At the r²SCAN level, the (100) face of orthorhombic HgCdTa2O7 [No. 74] shows a surface energy of 1.91 J/m2.